Simulation summary

DD-RSH-CAM run on sphalerite zinc(II) selenide, Alᵢ defect (remark: the guest may have taken a host atom's site; this charge state isn't settled) finished: dNN(Al–Se) at q = +2 = 2.43 Å, dNN(Al–Zn) at q = +1 = 2.41 Å
harmonic transition-state theory on r²SCAN+rVV10//rev-vdW-DF2 run on reaction MoOCl₄* + Al* → MoOCl₃* + AlCl* on the Mo(321) surface (remark: the same calculation in rev-vdW-DF2 missed its lab check on barriers; the path may rise further; only an estimate, as no saddle converged; further bonds break past the saddle) finished: log₁₀(k1/s⁻¹), forward step, per site with θ = 1 for each adsorbed reactant, T = 200 °C = 9.4, log₁₀(k1/s⁻¹), forward step, per site with θ = 1 for each adsorbed reactant, T = 300 °C = 9.9, log₁₀(k1/s⁻¹), forward step, per site with θ = 1 for each adsorbed reactant, T = 400 °C = 10.3, 300 °C reverse rate constant per site at unit coverages, log10(k/s⁻¹) = -1.6
r²SCAN+rVV10 run on amorphous Si₃N₄ surface with 4.3 NH₂ nm⁻² and 4.3 NH nm⁻², reaction N-H* + HfCp(NMe2)3 → N-Hf(C5H5)(NMe2)2* + HNMe2 (HfCp(NMe2)3 = (cyclopentadienyl)tris(dimethylamido)hafnium) at a full inhibitor layer of trichloro(propyl)silane (bound by Si(nPr)Cl3 + H* → SiC3H7Cl2* + HCl; 2.6 per nm²), 1.16 nm² of surface per supercell (remark: not checked against measurements; from a constrained structure, not a true saddle; its edge-sharing tetrahedra may be unusually reactive; one patch of a glass that a learned potential made; the slab has a lower form) finished: TS energy relative to separated reactants = 2.64 eV, activation energy Ea referenced to the adsorbed state = 3.43 eV, transition-state energy difference between the inhibited and uninhibited surfaces (inhibited − uninhibited, each at its best site) = 3.12 eV
ωB97M-V/C-PCM//B3LYP-D4 run on H₃O⁺-mediated Si–N bond hydrolysis in Si(NH₂)₃–NHBH₂ (SiBN cluster model) in aqueous solution, 3 extra explicit H2O, [etchant] = 1 M, associative pathway (remark: this method missed its lab check) finished: Gibbs free energy of the reactant complex relative to the separated reactants at 25 °C = -22.6 kJ/mol, ΔG_TS1 relative to the sum of the isolated reactants (Si–O bond making, T = 25 °C) = -1.6 kJ/mol, G_rel of the 1st intermediate (adduct, T = 25 °C, referenced to separated reactants) = -28.4 kJ/mol, G(TS2, 3 H transfers) − G(separated reactants) at 25 °C = -0.1 kJ/mol, ΔG(separated reactants → adduct Int2) at 25 °C = -81.5 kJ/mol, Gibbs energy ΔG at 25 °C of the third TS referenced to the separated reactants (Si–O bond formation accompanied by 2 hydrogen transfers) = -16.7 kJ/mol
LAK on r²SCAN geometries run on amorphous InGaZnO_x (In/Ga/Zn molar ratio 1/3/6), Zn atom (bonded to 4 O; 3.28 Å from the defect) at interstitial H (charge -1; as H on metal; nearest metals Ga at 1.6 Å, Ga at 2.3 Å, Zn at 2.6 Å, Zn at 3.1 Å and Zn at 3.3 Å) (remark: such values missed their lab check; a learned potential made the glass; usually not the lowest form at this charge) finished: ⁶⁷Zn quadrupolar coupling constant C_Q = -11.8 MHz
ωB97M-V/SMD//B3LYP-D4 with no outer waters run on [CoI(H₂O)₅]⁺ in aqueous solution, octahedral, S = 3/2 finished: Co IAO atomic charge = 1.37 e, IAO charge on the I ligand = -0.79 e, mean IAO partial charge on the H₂O ligands = 0.08 e, most positive H atomic charge (IAO) = 0.435 e, Nα − Nβ on Co = 2.79
rev-vdW-DF2 with spin-orbit coupling run on 6-layer stack of InSe in AbbA BccB AbbA BccB AbbA BccB stacking, registry given bottom first, anions in caps (remark: not checked against measurements) finished: site-averaged electrostatic potential difference φ_2 − φ_1 (layers indexed bottom to top) = 11.6 mV, site-averaged electrostatic potential difference φ_3 − φ_2 (layers indexed bottom to top) = 16.4 mV, site-averaged electrostatic potential difference φ_4 − φ_3 (layers indexed bottom to top) = -11.1 mV, site-averaged electrostatic potential difference φ_5 − φ_4 (layers indexed bottom to top) = 8.4 mV, site-averaged electrostatic potential difference φ_6 − φ_5 (layers indexed bottom to top) = -32.2 mV
r²SCAN+rVV10 run on polar orthorhombic (Pca2_1) ZrO₂, Sc on 6.25% of cation sites, compensating O vacancies on 1.56% of O sites, uncompensated O vacancies on 3.12% of O sites, 0 GPa, Zr₃₀Sc₂O₆₁ quasirandom supercell, single configuration finished: mean qB(Sc) = 2.11 e, mean qB(Zr) = 2.60 e, mean qB(O) = -1.35 e
DFT (r2SCAN) run on gallium antimonide (GaSb) (F4̄3m, #216), Bi_Sb at the ISF on the (111) plane, defect charge of 0 finished: net atomic charge of Bi from Bader analysis, site nearest the fault plane = -0.30 e, nearest-neighbor distance of Bi on the site nearest the fault plane = 2.72 Å, bismuth Bader net charge away from the fault (bulk-like site) = -0.30 e, Bi nearest-neighbour distance far from the fault plane = 2.716 Å, V_rel (far from the fault) = 5.9 Å³
hybrid DFT (HSE06) run on Mn on W's site in free-standing monolayer 2H-WSe2 (remark: may be a broken-symmetry spin state; such sites, shapes and spins missed their lab check) finished: overall spin moment when the charge is +1 = 0.0 μB, overall spin moment when the charge is 0 = 1 μB, overall spin moment when the charge is -1 = 2 μB, overall spin moment when the charge is -2 = 3 μB
DFT (r2SCAN) run on titanium disilicide (TiSi₂) (Fddd, #70), C54 structure, axes b < a < c, in biaxial tension in (001), equal strains in the plane, free along its normal finished: in-plane normal stress in the [100] direction at the highest stress (tensile positive, compressive negative) = 19.8 GPa, in-plane normal stress perpendicular to [100] at maximum stress (tension positive) = 21.7 GPa, shortest interatomic distance d(Si–Si) at the highest stress for pairs that were neighbours before straining = 2.65 Å, largest separation of initially neighboring silicon atoms at the highest stress reached = 3.39 Å, min. Ti-Si distance at max. stress (neighbors defined at zero strain) = 2.58 Å, d_max(Ti–Si) at peak stress over pairs that are neighbors at zero strain = 3.29 Å
rev-vdW-DF2 run on bare monoclinic HfO2(-111), ordered monolayer of the sulfonic acid C4H10O3S (R-SO3H → RSO3* + H*, R = butyl, H* on a surface anion), 4.58 molecules per nm², 2 per cell (remark: not checked against measurements) finished: ΔE_rxn per molecule (vs uncoated surface + gas, negative if favourable) = -2.59 eV, area-normalized reaction energy with respect to the uncoated substrate and the vapor (negative values favorable) = -11.9 eV/nm²
r²SCAN+rVV10 run on unsupported 8-cation-layer ZrO₂ (110) slab cleaved from the monoclinic P21/c phase, +3% in-plane biaxial strain, unpassivated (remark: not checked against measurements) finished: mean cation Bader charge QB in cation layer 1 from the surface, averaged over the upper and lower faces = 2.60 e, mean cation Bader charge QB in cation layer 2 from the surface, averaged over the upper and lower faces = 2.65 e, mean cation Bader charge QB in cation layer 3 from the surface, averaged over the upper and lower faces = 2.67 e, mean cation Bader charge QB in cation layer 4 from the surface, averaged over the upper and lower faces = 2.67 e
r²SCAN-D4//ωB97X-D3(BJ) run on gaseous RhBr(CO)⁺, doublet, cation of: bromo(carbonyl)rhodium (remark: an electronic state is unsure) finished: ΔE_elec (quartet − doublet) = 0.52 eV
r²SCAN ΔSCF on r²SCAN+rVV10 geometries run on clean α-Al₂O₃(0001), N atom (bonded to 2 C and Hf) of intact adsorbed Hf(NEtMe)4, coverage = 0.73/nm2 (remark: its lab check passed, but had no case like this) finished: N 1s binding energy (referenced to the vacuum level of the adsorbate-free surface, calibrated to one measured line) = 402.52 eV
ωB97M-V//ωB97X-D3(BJ) run on reaction Al(SH)₃⁺(g) → Al(SH)₂(g) + SH⁺(g) (remark: not checked against measurements) finished: 0 K dissociation energy = 4.92 eV
PBEsol on rescaled r²SCAN geometries run on nickel disilicide (NiSi₂) (Fm3̄m, #225), freestanding 1.86-nm-thick (111)-oriented thin film, 18 atomic layers, Si termination top and bottom, bulk-truncated d12(Si–Ni) = 0.78 Å (remark: this method missed its lab check on elements' work functions) finished: Φ = 4.60 eV
r²SCAN on r²SCAN+rVV10 geometries run on bare Al(111), surface Al atom (bonded to 10 Al, and to Mo of the adsorbate; 2.2 Å below the adsorbate-free surface's top heavy atom) beside the adsorbed product of the step MoO2Cl* → MoO2* + Cl* (earlier: MoO2Cl2 dissociates at its bond to Cl), coverage 0.91 per nm² (remark: the product may have lower forms) finished: Q_Bader of Al (ground state) = 0.32 e, net Bader charge of the core-ionized aluminum atom, core-hole charge included = -1.42 e
B2GP-PLYP-D3(BJ)//ωB97X-D3(BJ) run on the gas-phase dissociation Mo(NtBu)(NH2) → Mo(NH2) + NtBu (remark: not checked against measurements; a structure keeps a stray imaginary mode) finished: bond dissociation energy D_0 = 5.02 eV
DFT (PBEsol) run on amorphous SiO₂ with 4.1 OH/nm², band of the Si-O stretch of OH bonded to Si (mixed with the motion of the slab's own bonds; the lower in wavenumber of 2 such; one mode per cell) at the reacting site before the step O-H* + SiH2I2 → O-SiH2I* + HI, computational cell 1.5 nm² in area (remark: not checked against measurements; one small patch, and a learned potential made the glass; less sure, as it couples to atoms that were held; rough, from few k-points) finished: infrared band strength per cell, summed over the two in-plane axes = 77 km/mol
r²SCAN-D4/SMD//B3LYP-D4 run on aqueous cleavage of the Si-O bond of Si(CH2SiH3)(OH)2-OSiH3 (a cluster model of a low-k film or a silane's monolayer) by HF, 3 extra explicit H2O, [etchant] = 1 M, associative pathway (remark: this method missed its lab check) finished: ΔG‡ at 25 °C (maximum rise in G from the reactants or any prior minimum) = 52.2 kJ/mol, decadic logarithm of the Eyring–Polanyi rate per bond in s⁻¹ at 25 °C with etchant at 1 mol dm⁻³ = 3.7
ωB97M-V//PBE0-D3(BJ) run on gas-phase reaction Sr(allyl)2 → Sr(allyl) + allyl (remark: not checked against measurements) finished: BDE at 298 K = 244.7 kJ/mol, Gibbs free energy of reaction at 298 K and 1 bar = 194 kJ/mol, Gibbs free energy of reaction at 500 K and 1 bar = 158 kJ/mol, Gibbs free energy of reaction at 700 K and 1 bar = 122 kJ/mol
HSE06 (partly with r²SCAN force constants) + T-matrix and Boltzmann transport run on zincblende boron phosphide, Sb_B defect, charge state +1, 1 unpaired electron, free-carrier scattering neglected, defect concentration 1 × 10²⁰ cm⁻³ (remark: the same calculation in r2SCAN missed its lab check on dopants that give free carriers; leaves out scattering by the defect's spin or reorientation; from a small supercell, whose images affect the defect strongly) finished: average rate of phonon scattering by defects at 1.5 THz = 0.96 ns⁻¹, average rate of phonon scattering by defects at 2 THz = 5.9 ns⁻¹, average rate of phonon scattering by defects at 3 THz = 940 ns⁻¹, average rate of phonon scattering by defects at 4 THz = 55 ns⁻¹, average rate of phonon scattering by defects at 6 THz = 63 ns⁻¹, average rate of phonon scattering by defects at 8 THz = 110 ns⁻¹
HSE06 on r²SCAN geometries run on amorphous InGaZnO_x (In/Ga/Zn molar ratio 3/1/2), O atom (bonded to 2 In and 1 Zn; to 2 In and 2 Zn without the defect; 2.75 Å from the defect) at interstitial H (charge +1; as a hydroxyl; nearest metals Zn at 2.3 Å, Zn at 2.4 Å, In at 2.6 Å, In at 2.6 Å and In at 2.8 Å) (remark: such values missed their lab check; a learned potential made the glass) finished: ¹⁷O quadrupolar coupling constant C_Q = 4.43 MHz